Computed values

Calculations on the etch step (*O)Si(CH3)3 + HF(g) + HF(g) → *OH + HF(g) + SiF(CH3)3(g) (HF breaking the last Si-O back bond, with a second HF as the proton's relay) on TMS-capped α-cristobalite SiO2(101) (2.4 OTMS/nm², 2.4 OH/nm²) (A = 1.63 nm² per surface cell) with r²SCAN+rVV10 yield a Bader charge of the reacting O atom at the transition state of -1.54 e and a Bader charge of the reacting Si atom at the transition state of 3.01 e.